First-principles data

monoclinic HfO2 in P21/c, S on O's site next to interstitial Cu, charge 0, spin 1/2, on the O site with 3 Hf at a mean 2.08 Å, about C1 symmetry, nucleus: Hf with 7 O at 2.08 to 2.28 Å and 1 Cu at 2.65 Å, 2.65 Å from the atom with the most spin
functional: r²SCAN on HSE06 geometries
remark: hardly checked against measurements for such a metal; this charge is never the stable one; the orbital term is left out, and may be large; the isotropic part lacks core polarization
isotropic ¹⁷⁷Hf hyperfine coupling a: 30.9 MHz
axial ¹⁷⁷Hf hyperfine coupling b (A∥ = a + 2b): 8.03 MHz